DFT results

Ba₂₄LaO₂₅ [I4/m, #87] by r²SCAN → energy to sulfide it with H2S -1.55 eV per H₂S